Computed values

According to DFT-r2SCAN, BeMgTe₂ (space group I4̄2d) has a r2SCAN-calculated ε_inf of 5.94. According to DFT-r2SCAN, a (122̄) slab of AlZn₅Ni₆ (space group P2/m) (non-spin-polarized) has a surface energy per unit area of 1.94 J m⁻².